According to HSEsol, the (010) surface of ZnVO3 [Cmcm] (20.3 Å film) has a VBM depth below vacuum of 7.04 eV.

According to HSE06, a (110)-oriented surface of LaCu2F6 [C2/m] (t_film = 3.7 Å) has a VBM depth below vacuum of 4.90 eV.

At the r2SCAN+D3(BJ) level, a sheet of Sc2BiSbTe6 [Cm] (1 layer) (remark: doubtful) shows a VBM depth below vacuum of 5.40 eV.

According to HSE06, a (11-20)-oriented surface of ordered ZnS0.25Se0.75 [P3m1] (t_film = 7.9 Å) has a VBM depth below vacuum of 6.58 eV.

According to rVV10, a two-dimensional crystal of CrSeBr [P3m1] (3 monolayers) (remark: doubtful) has a VBM depth below vacuum of 4.96 eV.

At the r2SCAN level, Sb substituting for Sn in a sheet of HfSnPtSe6 (1 in 4) shows a VBM depth below vacuum of 5.54 eV.

According to HSE06, a two-dimensional crystal of ZrSeTe has a VBM depth below vacuum of 5.32 eV.

According to r2SCAN, a (100)-oriented surface of GaAl4AsSb4 [Imm2] (t_film = 8.6 Å) has a VBM depth below vacuum of 5.16 eV.

According to PBEsol, a (110)-oriented surface of Cd2OTe [I-42d] (t_film = 8.2 Å) has a VBM depth below vacuum of 5.25 eV.

According to TASK, the (001) surface of RbPO3 [P21/c] (12.0 Å film) has a VBM depth below vacuum of 6.40 eV.

At the r2SCAN level, S substituting for Se (site 1 of 2) in a sheet of ReSeTe (1 in 12) (remark: doubtful) shows a VBM depth below vacuum of 5.05 eV.

According to r2SCAN, a (110)-oriented surface of Ta2S3 [P21/m] (t_film = 8.6 Å) has a VBM depth below vacuum of 3.40 eV.

At the LDA level, a (010)-oriented surface of CdSiN2 [Pna21] (t_film = 6.7 Å) shows a VBM depth below vacuum of 5.99 eV.

At the HSE06 level, a (100)-oriented surface of Rb2PtAs2 [Cmcm] (t_film = 6.6 Å) shows a VBM depth below vacuum of 2.03 eV.

According to LAK, the (11-20) surface of B2PSb [R3m] (6.9 Å film) has a VBM depth below vacuum of 5.28 eV.

According to r2SCAN, the (11-20) surface of LiAuH2 [R-3m] (11.0 Å film) has a VBM depth below vacuum of 4.90 eV.

According to HSE06, a (11-20)-oriented surface of ordered In0.5Al0.5As [P3m1] (t_film = 16.6 Å) has a VBM depth below vacuum of 5.38 eV.

According to vdW-DF2, a two-dimensional crystal of HfTeSe4 [P2/m] (1L) has a VBM depth below vacuum of 5.93 eV.

At the r2SCAN+D3(BJ)-ATM+SOC level, a (110)-oriented surface of BiAsSe [Pnma] (t_film = 3.5 Å) shows a VBM depth below vacuum of 5.14 eV.

According to SOGGA, a (001)-oriented surface of Zn2WO4 [C2/c] (t_film = 8.7 Å) (remark: doubtful: the cells may differ in a second way, such as a distortion that only some of them made, so their differences needn't come from the stated change) has a VBM depth below vacuum of 5.14 eV.

At the PBEsol level, a (010)-oriented surface of Mg2CdS2Se [Cmc21] (t_film = 10.7 Å) shows a VBM depth below vacuum of 6.20 eV.

At the optB88-vdW level, a two-dimensional crystal of ZrPt2Se5Te [Cm] (3 monolayers) (remark: doubtful) shows a VBM depth below vacuum of 4.95 eV.

At the rVV10 level, a two-dimensional crystal of ordered InSe0.75S0.25 [Pm] (2 monolayers) (remark: doubtful) shows a VBM depth below vacuum of 5.92 eV.

At the r2SCAN+D3(BJ) level, a two-dimensional crystal of HfPtS4 [C2/m] (1L) shows a VBM depth below vacuum of 6.44 eV.

At the PBEsol level, a (11-20)-oriented surface of wurtzite InBi (t_film = 7.1 Å) shows a VBM depth below vacuum of 4.54 eV.

According to HSEsol, a (001)-oriented surface of Sc6AlN7 [C2/m] (t_film = 13.8 Å) has a VBM depth below vacuum of 4.21 eV.

At the sX-LDA level, the (100) surface of InGaPSb [Pmm2] (18.9 Å film) shows a VBM depth below vacuum of 4.82 eV.

According to r2SCAN+rVV10, a (11-20)-oriented surface of KTaO3 [R-3] (t_film = 10.9 Å) has a VBM depth below vacuum of 6.90 eV.

At the vdW-DF level, a (11-20)-oriented surface of Al2BPAs2 [P3m1] (t_film = 7.5 Å) shows a VBM depth below vacuum of 5.14 eV.

According to HSE06, a (010)-oriented surface of Ba2HgO2Br2 [C2/m] (t_film = 10.6 Å) has a VBM depth below vacuum of 5.89 eV.

According to r2SCAN, a (110)-oriented surface of HfH2Se2 [C2/m] (t_film = 13.2 Å) has a VBM depth below vacuum of 6.58 eV.

According to HSE06, a sheet of CaTlI3 [P21/m] (1 layer) has a VBM depth below vacuum of 6.46 eV.